With r2SCAN with a full core hole, we obtain for an O atom (neighbours Ga at 1.85 Å (which has 4 O), Ga at 1.89 Å (5 O), In at 2.28 Å (6 O)) in amorphous In-Ga oxide (In:Ga = 1:2) (defect-free, quenched sample 1, 1 eV broadening, energy scale calibrated to ZnO's measured peak) (remark: such values missed their lab check; a learned potential made the glass) an O K-edge XANES onset energy at σ = 0.25 Mb of 532.29 eV, an O K-edge XAS centroid (528–548 eV) of 538.51 eV, an E_peak (O K-edge XAS, peak 1 of 2) of 534.1 eV and an O K-edge absorption peak energy (2nd of 2 peaks) of 538.5 eV.